DFT results

Calculations on BeGeP2 (I-42d) with r2SCAN+rVV10 yield a net magnetic moment μ of 0.00 μ_B/atom. Calculations on the (100) surface of Sc2Si3 (Fdd2) with r2SCAN meta-GGA yield a specific surface energy of 1.14 J/m^2. Calculations on Ca7SnN6 (Ibam) with TASK yield a calculated direct–fundamental bandgap difference (TASK) of 0.09 eV. Calculations on CaPbO3 (Pnma, #62) with PBE0 yield a formation energy of -1.75 eV/atom. With r2SCAN+rVV10, we obtain for NaMnCl4(10-1) surface (C2/c, #15) an ionisation energy of 7.80 eV. With Meep, on r2SCAN, we obtain for In4C3 (R-3m) a WGP extinction ratio at 365 nm of 39.2 dB and a pass-axis transmittance of the wire grid at 365 nm of 63 %. Calculations on ZnInAlO4(110) surface (Cmcm, #63) with r2SCAN meta-GGA yield an ionisation energy of 6.40 eV. With r2SCAN+rVV10, we obtain for MgV8O20 (P-1, #2) a formation energy of -2.58 eV/atom. With r2SCAN+rVV10, we obtain for Mn3Pd7 (C2/m, #12) an intermediate-to-maximum principal plasma frequency ratio of 0.85, a solar-weighted absorptance of a planar surface of 38 %, a visible light transmittance of a film 10 nm thick of 19 %, a localised surface plasmon Q factor (−ε_1/ε_2) for 633 nm light of 0.00, a R(633 nm) of 54 % and an absolute reflectance anisotropy between polarizations at 633 nm of 6 points. With r2SCAN meta-GGA, we obtain for Mn8Ir(211) surface (I4/mmm, #139) an E_vac − E_F of 4.01 eV. With linear response in r2SCAN, we obtain for NaAgAs (Imm2) an electron-phonon coupling strength of 0.304. With r2SCAN meta-GGA, we obtain for the (10-11) surface of BaSr2O3 (P-3m1) a specific surface energy of 0.70 J/m^2. With r2SCAN, intrinsic part, bands filled at 300 K, we obtain for CaNb4O6 (P4/mmm, #123) an unconventional spin Hall conductivity (r²SCAN, spin polarisation along the spin flow) of 0 ħ/e S/cm and a spin Hall conductivity (r2SCAN) of -44 ħ/e S/cm. With strained cells' stresses (r2SCAN), we obtain for Cd2TeSe (R3m, #160) an AMSET input longitudinal modulus of 64 GPa. Calculations on Sr3Ga4O9 (Cmm2, #35) with HSE06 hybrid DFT yield an atomic volume of 14.6 Å³/atom. Calculations on Pd5InP (P4/mmm) with anisotropic Eliashberg theory in r2SCAN yield a T_c (anisotropic Eliashberg, r2SCAN) of 0.0 K.